When CaMgGa<sub>4</sub> in #71 is calculated with r2SCAN, the absorptive part ε<sub>2</sub> of the interband dielectric function averaged from 800 to 2500 nm is 23.